DFT results

When Nb3S6Ti [P6_322, No. 182] (wavelength: 920, thickness: 10) is calculated with DFT (r2SCAN) (remark: only rough, in a semimetal), the plasma frequency anisotropy ωp,mid/ωp,max along the principal axes is 0.96.

We ran DFT (r2SCAN) on PtSbTe [P2_13, No. 198] and found that its plasma frequency anisotropy ωp,mid/ωp,max along the principal axes is 1, its solar-weighted absorptance of a planar surface is 47 %, its T_vis (daylight, 10 nm thick film) is 19 %, its Q_LSP (−ε′/ε″) at 633 nm is 0.00, its R at 633 nm is 48 % and its variation of reflectance R with polarisation at 633 nm is 0 points.

We ran DFT (r2SCAN) on Nb2Co3Si [P63/mmc] and found that its plasma frequency anisotropy ωp,mid/ωp,max along the principal axes is 0.89, its solar-weighted absorptance of a planar surface is 37 %, its T_vis (daylight, 200 nm thick film) is 0.00 %, its Q_LSP (−ε′/ε″) at 555 nm is 0.00, its R at 555 nm is 57 % and its variation of reflectance R with polarisation at 555 nm is 0 points.

When Fe5Ge2B [I4/mcm] is calculated with DFT (r2SCAN), the plasma frequency anisotropy ωp,mid/ωp,max along the principal axes is 0.89, the solar-weighted absorptance of a planar surface is 40 %, the T_vis (daylight, 10 nm thick film) is 24 %, the Q_LSP (−ε′/ε″) at 633 nm is 0.18, the R at 633 nm is 59 % and the variation of reflectance R with polarisation at 633 nm is 1 points.

We ran DFT (r2SCAN) on MnRhZn6 [P4/mmm, No. 123] and found that its plasma frequency anisotropy ωp,mid/ωp,max along the principal axes is 1, its solar-weighted absorptance of a planar surface is 36 %, its T_vis (daylight, 200 nm thick film) is 0.00 %, its Q_LSP (−ε′/ε″) at 555 nm is 0.61, its R at 555 nm is 64 % and its variation of reflectance R with polarisation at 555 nm is 10 points.

We ran r2SCAN+rVV10 on Ti4CoSb2 [I4/mcm] and found that its plasma frequency anisotropy ωp,mid/ωp,max along the principal axes is 0.48, its solar-weighted absorptance of a planar surface is 46 %, its T_vis (daylight, 200 nm thick film) is 0.00 %, its Q_LSP (−ε′/ε″) at 555 nm is 0.00, its R at 555 nm is 50 % and its variation of reflectance R with polarisation at 555 nm is 6 points.

We ran DFT (r2SCAN) on CoLa2Y [Pnma, No. 62] and found that its plasma frequency anisotropy ωp,mid/ωp,max along the principal axes is 0.92, its solar-weighted absorptance of a planar surface is 37 %, its T_vis (daylight, 200 nm thick film) is 0.00 %, its Q_LSP (−ε′/ε″) at 555 nm is 0.37, its R at 555 nm is 62 % and its variation of reflectance R with polarisation at 555 nm is 4 points.

We ran DFT (r2SCAN) on Cu5Ge [P-62m, No. 189] and found that its plasma frequency anisotropy ωp,mid/ωp,max along the principal axes is 0.83, its solar-weighted absorptance of a planar surface is 27 %, its T_vis (daylight, 10 nm thick film) is 35 %, its Q_LSP (−ε′/ε″) at 633 nm is 1.31, its R at 633 nm is 76 % and its variation of reflectance R with polarisation at 633 nm is 11 points.

We ran DFT (r2SCAN) on Er6MnTe2 [P-62m] and found that its plasma frequency anisotropy ωp,mid/ωp,max along the principal axes is 0.63, its solar-weighted absorptance of a planar surface is 49 %, its T_vis (daylight, 10 nm thick film) is 33 %, its Q_LSP (−ε′/ε″) at 633 nm is 0.01, its R at 633 nm is 49 % and its variation of reflectance R with polarisation at 633 nm is 1 points.

When RuTa2 [I4/mmm, No. 139] is calculated with DFT (r2SCAN), the plasma frequency anisotropy ωp,mid/ωp,max along the principal axes is 1, the solar-weighted absorptance of a planar surface is 40 %, the T_vis (daylight, 10 nm thick film) is 17 %, the Q_LSP (−ε′/ε″) at 633 nm is 0.00, the R at 633 nm is 49 % and the variation of reflectance R with polarisation at 633 nm is 8 points.

We ran DFT (r2SCAN) on Ba4Ga5Zn3 [P-6m2, No. 187] and found that its plasma frequency anisotropy ωp,mid/ωp,max along the principal axes is 1, its solar-weighted absorptance of a planar surface is 47 %, its T_vis (daylight, 10 nm thick film) is 50 %, its Q_LSP (−ε′/ε″) at 633 nm is 0.67, its R at 633 nm is 57 % and its variation of reflectance R with polarisation at 633 nm is 34 points.

We ran DFT (r2SCAN) on GaLaSn [Cmcm, No. 63] and found that its plasma frequency anisotropy ωp,mid/ωp,max along the principal axes is 0.90, its solar-weighted absorptance of a planar surface is 43 %, its T_vis (daylight, 10 nm thick film) is 34 %, its Q_LSP (−ε′/ε″) at 633 nm is 0.05, its R at 633 nm is 49 % and its variation of reflectance R with polarisation at 633 nm is 18 points.

When Au2Ca [Imma, No. 74] is calculated with r2SCAN+rVV10, the plasma frequency anisotropy ωp,mid/ωp,max along the principal axes is 0.89, the solar-weighted absorptance of a planar surface is 40 %, the T_vis (daylight, 10 nm thick film) is 33 %, the Q_LSP (−ε′/ε″) at 1550 nm is 2.25, the R at 1550 nm is 90 % and the variation of reflectance R with polarisation at 1550 nm is 5 points.

We ran r2SCAN+rVV10 on SeTa2 [P6_3/mmc, No. 194] and found that its plasma frequency anisotropy ωp,mid/ωp,max along the principal axes is 0.72, its solar-weighted absorptance of a planar surface is 46 %, its T_vis (daylight, 10 nm thick film) is 26 %, its Q_LSP (−ε′/ε″) at 633 nm is 0.00, its R at 633 nm is 45 % and its variation of reflectance R with polarisation at 633 nm is 5 points.

We ran r2SCAN+rVV10 on Ho2MgSn2 [P4/mbm, No. 127] and found that its plasma frequency anisotropy ωp,mid/ωp,max along the principal axes is 0.81, its solar-weighted absorptance of a planar surface is 51 %, its T_vis (daylight, 10 nm thick film) is 23 %, its Q_LSP (−ε′/ε″) at 633 nm is 0.00, its R at 633 nm is 52 % and its variation of reflectance R with polarisation at 633 nm is 9 points.

We ran DFT (r2SCAN) on C4Zr5 [R-3m, No. 166] and found that its plasma frequency anisotropy ωp,mid/ωp,max along the principal axes is 1, its solar-weighted absorptance of a planar surface is 51 %, its T_vis (daylight, 10 nm thick film) is 32 %, its Q_LSP (−ε′/ε″) at 633 nm is 0.00, its R at 633 nm is 47 % and its variation of reflectance R with polarisation at 633 nm is 10 points.

We ran DFT (r2SCAN) on GaMgPd6 [Cmmm, No. 65] and found that its plasma frequency anisotropy ωp,mid/ωp,max along the principal axes is 0.87, its solar-weighted absorptance of a planar surface is 35 %, its T_vis (daylight, 10 nm thick film) is 24 %, its Q_LSP (−ε′/ε″) at 633 nm is 0.36, its R at 633 nm is 63 % and its variation of reflectance R with polarisation at 633 nm is 2 points.

When Cu7Zn16Zr6 [Fm-3m, No. 225] is calculated with DFT (r2SCAN), the plasma frequency anisotropy ωp,mid/ωp,max along the principal axes is 1, the solar-weighted absorptance of a planar surface is 38 %, the T_vis (daylight, 10 nm thick film) is 23.3 %, the Q_LSP (−ε′/ε″) at 555 nm is 0.22, the R at 555 nm is 57 % and the variation of reflectance R with polarisation at 555 nm is 0 points.

We ran DFT (r2SCAN) on δ-MoN [P6_3mc, No. 186] and found that its plasma frequency anisotropy ωp,mid/ωp,max along the principal axes is 0.94, its solar-weighted absorptance of a planar surface is 39 %, its T_vis (daylight, 200 nm thick film) is 0.00 %, its Q_LSP (−ε′/ε″) at 555 nm is 0.00, its R at 555 nm is 52 % and its variation of reflectance R with polarisation at 555 nm is 6 points.

We ran DFT (r2SCAN) on Fe5CoGa2 [P-4m2] and found that its plasma frequency anisotropy ωp,mid/ωp,max along the principal axes is 0.98, its solar-weighted absorptance of a planar surface is 38 %, its T_vis (daylight, 10 nm thick film) is 23 %, its Q_LSP (−ε′/ε″) at 633 nm is 0.01, its R at 633 nm is 56 % and its variation of reflectance R with polarisation at 633 nm is 0 points.

When Nb2S [C2/m, No. 12] is calculated with DFT (r2SCAN), the plasma frequency anisotropy ωp,mid/ωp,max along the principal axes is 0.96, the solar-weighted absorptance of a planar surface is 42 %, the T_vis (daylight, 200 nm thick film) is 0.00 %, the Q_LSP (−ε′/ε″) at 555 nm is 0.00, the R at 555 nm is 53 % and the variation of reflectance R with polarisation at 555 nm is 3 points.

When Si2TeS [Pm] is calculated with r2SCAN+rVV10 (remark: only rough, in a semimetal), the plasma frequency anisotropy ωp,mid/ωp,max along the principal axes is 0.57.

When Ge4La3Pd7 [Immm, No. 71] is calculated with DFT (r2SCAN), the plasma frequency anisotropy ωp,mid/ωp,max along the principal axes is 0.69, the solar-weighted absorptance of a planar surface is 42 %, the T_vis (daylight, 10 nm thick film) is 33 %, the Q_LSP (−ε′/ε″) at 633 nm is 0.21, the R at 633 nm is 52 % and the variation of reflectance R with polarisation at 633 nm is 5 points.

When chalcopyrite As2CdSn [I-42d, No. 122] is calculated with r2SCAN+rVV10 (remark: only rough, in a semimetal), the plasma frequency anisotropy ωp,mid/ωp,max along the principal axes is 0.79.